Computed values

Calculations on a magnesium substitutional on titanium in CoSiTi (P-62m, no. 189) (doped with 11.1% magnesium) with r²SCAN yield a power reflection coefficient at 589 nm of 54.94 %, a refractive index n (λ = 589 nm) of 3.547, an absorption index k at 589 nm of 3.288, a refractive index n (λ = 193 nm) of 1.945 and an absorption index k at 193 nm of 1.987.
With HSE06, we obtain for a (100) slab of CrTa4 (I4/m, no. 87) (3.6 Å thin film) a net magnetic moment μ of 0.97 Bohr magnetons per atom.
With RPA@r2SCAN, we obtain for Ca4FH7 (P-43m, no. 215) a formation energy from the elements of -1.06 eV/atom.
With PBEsol, we obtain for a (10-10) slab of FeGa3Nb2 (P63/mmc, no. 194) (4.4 Å thin film) a mean nearest-neighbour distance of 2.466 Å, a geometric slab thickness excluding atomic radii of 2.947 Å and a minimum atomic pair distance r_min of 2.445 Å.
With PBEsol, we obtain for Cu7Pt3 (C2/m, no. 12) an electronic density of states near the Fermi level (within about 0.2 eV) of 0.437 states/eV per atom, a Voigt–Reuss–Hill shear modulus of 64.48 GPa, a modulus of elasticity (Hill average) of 175.0 GPa, a polycrystalline Poisson's ratio ν (Hill average) of 0.357, a longitudinal wave speed cL in a polycrystal of 4.613 km s⁻¹ and a transverse acoustic velocity vT in polycrystalline form of 2.174 km s⁻¹.
Calculations on AgV2Zr3 (P4/mmm, no. 123) with HISS yield a computed E_gap of 0.00 eV.
Calculations on Al2Ir3Mo (P4/mmm, no. 123) with LDA (remark: doubtful: it includes the strain energy of another functional's geometry) yield a formation energy from the elements of -0.69 eV/atom.
With r²SCAN, we obtain for a tin substitutional on silicon in B20 NiSi (doped with 6.25% tin) a length of lattice vector a of 4.508 Å, a mean dopant-site bond length (CN = 7) of 2.552 Å and a change in average atomic volume of 2.909 %.